Computed values

| Compound | Symmetry | Case | observed | Theory | Remark | Result |
|---|---|---|---|---|---|---|
| Pd$_3$MoHf$_4$ (110) surface | #123 | film 6.9 angstroms in thickness | - | PET-OMAD-S (machine-learned potential) | - | surface energy 1.78 J m⁻² |
| ZnPd$_2$PtSc$_4$ | #12 | - | - | SevenNet-l3i5 (machine-learned potential) | - | atomic volume 18.3 Å^3/atom |
| ordered Mg$_{0.2}$Cd$_{0.8}$Te | #160 | As incorporated on the Te sublattice (As$_{\mathrm{Te}}$) (site 5 of 5), substituted fraction x = 1/20 | - | HSE06 | - | substitutional energy 2.06 eV |
| lanthanum monogermanide (LaGe) | #11 | - | - | r²SCAN | - | density of electronic states g(E) within roughly 0.4 eV on either side of the Fermi level 0.743 states/eV per atom |
| Ta$_2$HfN (100) surface | #129 | film 4.9 angstroms in thickness | - | r²SCAN | - | surface energy 2.65 J m⁻² |
| karrooite (MgTi2O5) | Cmcm | Cu substituting for Ti, 25% Cu | undoped MgTi2O5 (pseudobrookite, Cmcm): band gap = 3.4 eV | HSE06 | - | computed maximum bandgap in the neighbourhood of the Fermi energy 2.107 eV; computed electronic gap between occupied and empty levels 0.000 eV |
| CdMg$_2$S$_2$Se (100) surface | #36 | film 18.5 angstroms in thickness | - | LDA | - | CBM depth below vacuum 3.97 eV |
| In$_2$Te | #12 | - | In2Te (orthorhombic, Pnnm): formation enthalpy = -79.9 kJ/mol (298 K) | LDA | doubtful: it includes the strain energy of another functional's geometry | ΔH$_f$ -0.12 eV per atom |